Compound	Symmetry	System	Method	Remark	Result
AuYbSb(10-10) surface	P6$_3$mc	8.1 Å thick layer	HSE06	doubtful	computed E$_g$^dir 0.403 eV
Sb$_2$S$_3$	-	neutral vacancy on the Sb sublattice (3-fold site) in a sheet, calculated in a cell of 30 atoms	PBEsol	doubtful: the cell isn't fully relaxed	total magnetic moment per cell 0.994 Bohr magnetons; highest spin magnetic moment among all atomic sites 0.149 Bohr magnetons
BeO	Pm-3n	neutral O interstitial, calculated in a cell of 48 atoms	HSE06	-	largest atomic shift in the host crystal 0.691 Å
AgZr$_2$Hf	P4/mmm	-	r2SCAN	-	a 3.191 Å; unit-cell parameter c 8.389 Å; density 9.111 g/cm^3; mean nearest-neighbour distance 3.058 Å; average distance from Ag to its 12 nearest neighbors 3.087 Å
VSiTe	P4/nmm	nanosheet, 3 layers thick	rMS-RPBEl	-	density of electronic states g(E) within roughly 0.2 eV on either side of the Fermi level 0.592 states/eV per atom
NiFe$_4$Mn	Amm2	-	PBEsol	-	density of electronic states g(E) within roughly 0.2 eV on either side of the Fermi level 1.418 states/eV per atom; spin polarisation of the electronic states near the Fermi level 0.73 %; G$_{VRH}$ 77.43 GPa; polycrystalline Young's modulus (Hill) 198.2 GPa; highest spin magnetic moment among all atomic sites 2.488 Bohr magnetons; Poisson's ratio (Hill) 0.280
NiSr$_2$H$_4$	I4/mmm	-	HSE06	-	computed E$_g$ 0.56 eV
ZrTi4Se10	P-3m1	-	BEEF-vdW	-	density of electronic states g(E) within roughly 0.4 eV on either side of the Fermi level 0.378 states/eV per atom
YGa2Sb	P4/mmm	neutral H interstitial, 32-atom cell, from the pure elements	PBEsol	-	formation energy 0.96 eV
Sn$_4$IrNi$_3$La$_2$	C222	Pb at the Sn position (site 2 of 3), 1/12 substitution	PBEsol	-	a 6.291 Å; lattice constant b 6.298 Å; unit-cell parameter c 10.25 Å; mean distance between the dopant and its 4 nearest neighbours 2.611 Å; change in cell volume per atom 0.625 %
MnCaCl4	-	chromium-on-manganese substitution (CrMn) in a sheet, on 1 of 6 sublattice sites	HSE06	-	E$_{vac}$ − E$_{CBM}$ 3.51 eV
Ti3Zn2O	P4132	(001) surface, 6.7 Å film	r2SCAN	-	work function φ 3.72 eV
AgCu$_3$Y$_4$Se$_8$	P3m1	-	HSE06	-	ΔE$_{mix}$ vs. P3m1 YCuSe$_2$ and P3m1 YAgSe$_2$ 6.466 meV atom⁻¹
TaRbCs$_2$S$_2$Se$_2$	Fmm2	-	PBEsol	-	computed E$_g$ 2.40 eV
HfSn3S6Se2	P3m1	neutral S-on-Sn antisite (site 3 of 3), 36-atom cell, from the pure elements	PET-OMat-S+D3(BJ) (machine-learned potential)	-	formation energy 2.89 eV
SbTeBr	P3m1	-	HSE06+D3	-	a 4.175 Å; unit-cell parameter c 6.621 Å; density 5.471 g/cm^3; mean nearest-neighbour distance 2.971 Å; average distance from Te to its 3 nearest neighbors 2.944 Å
Cd5S3Te2	Cm	neutral S vacancy (site 2 of 3), 30-atom cell	HSE06	-	average displacement of first-nearest-neighbor atoms away from the defect site -0.175 Å; largest atomic shift in the host crystal 0.745 Å
ordered Hf$_{0.5}$Zr$_{0.5}$SSe	P2/m	P at the Se position (next to 3 Zr), 1/8 substitution	r2SCAN+rVV10	doubtful	substitution energy 2.29 eV
In$_2$Pt$_4$LaCa	P-6m2	Ag at the Pt position (next to 3 Ca, 3 In, 1 La and 4 Pt), 1/16 substitution	rev-vdW-DF2	-	density of electronic states g(E) within roughly 0.4 eV on either side of the Fermi level 0.452 states/eV per atom
CeCs$_2$I$_6$(111) surface	Fm-3m	13.6 Å thick layer	PBEsol+D3	doubtful: it includes the strain energy of another functional's geometry	surface energy 0.16 J m-2
Ca$_2$RbCl$_5$(100) surface	Immm	8.4 Å thick layer	HSE06	-	surface energy 0.19 J m-2
rock-salt ScS	Fm-3m	Cr substituting for Sc, 1 in 16	PBEsol	doubtful: two programs disagree under PBEsol	density of electronic states g(E) within roughly 0.4 eV on either side of the Fermi level 0.543 states/eV per atom; total magnetic moment per cell 4.029 Bohr magnetons; highest spin magnetic moment among all atomic sites 3.635 Bohr magnetons
ordered SnS$_{0.75}$Se$_{0.5}$Te$_{0.75}$	P3m1	neutral S on the Sn site (site 2 of 4), 36-atom simulation cell, with respect to the elemental phases	HSE06+D3(BJ)	doubtful: it includes the strain energy of another functional's geometry	formation energy 1.45 eV
Ag$_3$IrSc$_4$	R-3m	-	optB88-vdW	-	density of electronic states g(E) within roughly 0.4 eV on either side of the Fermi level 0.793 states/eV per atom
LiNbO3-type SnZnO$_3$	R3c	Re at the Zn position, 1/8 substitution	PBEsol	-	total magnetic moment per cell 3 Bohr magnetons
Al$_9$Ag$_2$Ca$_3$	C2/m	-	HISS	-	density of electronic states g(E) within roughly 0.4 eV on either side of the Fermi level 0.187 states/eV per atom
Be2CuGaS4	No. 121	-	mBJ	-	computed maximum gap around the Fermi energy 2.825 eV; computed electronic gap between occupied and empty levels 2.825 eV
D024 Pt$_3$Zr	P6$_3$/mmc	Y at the Zr position (site 2 of 2), 1/8 substitution	WC	doubtful: it includes the strain energy of another functional's geometry	substitution energy 0.03 eV
Cs2PoI6	Fm-3m	(111) surface, 6.8 Å film	PBEsol	-	E$_{vac}$ − E$_{CBM}$ 4.04 eV
SnRuVTi(110) surface	F-43m	4.4 Å thick layer	HSE12s	-	density of electronic states g(E) within roughly 0.2 eV on either side of the Fermi level 0.310 states/eV per atom; spin polarisation of the electronic states near the Fermi level 25.60 %; highest spin magnetic moment among all atomic sites 2.612 Bohr magnetons
W2Al	P-3m1	(11-20) surface, 13.3 Å film	r2SCAN	-	surface energy 2.68 J m-2
InGeI$_3$	Cmcm	-	HSE06	-	cell volume per atom 37.2 Å³/atom